Calculated properties

FeGa2Se4 [I-42m] by DFT-HSE06 => magnetic moment 0.00 μB per atom
La3Mn5SnO14 [P321] by PBE+U => magnetic moment 0.87 μB per atom
CoTeO₄ [P2₁/c] by PBE+U => magnetic moment 0.00 μB per atom
β-MnO₂ [P4₂/mnm], uniaxial [001] strain of +2%, laterally clamped by DFT-PBEsol => magnetic moment 0.00 μB per atom